{"compound": "Pd3PtCu4", "space_group": "No. 123", "method": "DFT (r2SCAN)", "average Bader volume of Pd [Å³]": 15.5, "average Bader volume of Pt [Å³]": 17.0, "average Bader volume of Cu [Å³]": 10.7}
{"compound": "Ru5CuAl6", "space_group": "No. 71", "method": "DFT (r2SCAN)", "average Bader volume of Ru [Å³]": 22.5, "average Bader volume of Cu [Å³]": 14.5, "average Bader volume of Al [Å³]": 5.2}
{"compound": "Sr2RhCu6Zn", "space_group": "No. 12", "method": "DFT (r2SCAN)", "average Bader volume of Sr [Å³]": 19.6, "average Bader volume of Rh [Å³]": 24.8, "average Bader volume of Cu [Å³]": 17.1, "average Bader volume of Zn [Å³]": 18.7}
{"compound": "In5SnBi", "space_group": "No. 123", "method": "DFT (r2SCAN)", "average Bader volume of In [Å³]": 27.0, "average Bader volume of Sn [Å³]": 28.7, "average Bader volume of Bi [Å³]": 37.8}
{"compound": "CdBi2", "space_group": "No. 58", "method": "r²SCAN+rVV10", "average Bader volume of Cd [Å³]": 22.7, "average Bader volume of Bi [Å³]": 34.4}
{"compound": "PbGe5Br12", "space_group": "No. 12", "method": "r²SCAN+rVV10", "average Bader volume of Pb [Å³]": 24.5, "average Bader volume of Ge [Å³]": 17.7, "average Bader volume of Br [Å³]": 35.5}
{"compound": "Sc2Zn16Ga", "space_group": "No. 160", "method": "DFT (r2SCAN)", "average Bader volume of Sc [Å³]": 12.8, "average Bader volume of Zn [Å³]": 15.1, "average Bader volume of Ga [Å³]": 17.7}
{"compound": "Co2NiSi2", "space_group": "No. 127", "method": "DFT (r2SCAN)", "average Bader volume of Co [Å³]": 11.2, "average Bader volume of Ni [Å³]": 11.5, "average Bader volume of Si [Å³]": 10.0}